Calculated properties

orthorhombic Ca₂LaAg₄ (Immm) by DFT (r2SCAN) -> La 5d PDOS per atom integrated over occupied states 2.2, La 5d-band center vs. E_F (occupied states) -2.07 eV, La 4f PDOS per atom integrated over occupied states 0.1, La 4f-band center vs. E_F (occupied states) -1.76 eV, Ag 4d PDOS per atom integrated over occupied states 9.8, Ag 4d-band center vs. E_F (occupied states) -5.13 eV